Simulation summary

Formula	Case	Functional	Remark	Work function with the adsorbate [eV]
bare Cu(111)	reacted HNO3 (split into NO2 (on Cu) and OH (on Cu)), coverage 1.14 per nm²	r2SCAN on r2SCAN+rVV10 geometries	other products may be lower	4.94